Simulation summary

Calculations on Ge on La's site next to N on O's site in hexagonal La2O3 (P-3m1) (charge +3, spin 1/2, on the O site with 4 La at a mean 2.39 Å, about C1 symmetry, nucleus: La with 7 O at 2.30 to 2.82 Å, 3.64 Å from the atom with the most spin) with HSE06 hybrid DFT (remark: the isotropic part lacks core polarization) yield a smallest-magnitude principal value of the HFC tensor A(¹³⁹La) of 3.43 MHz, an intermediate-magnitude principal value of the ¹³⁹La hyperfine tensor of 3.54 MHz and a largest-magnitude principal value of the HFC tensor A(¹³⁹La) of 14.7 MHz.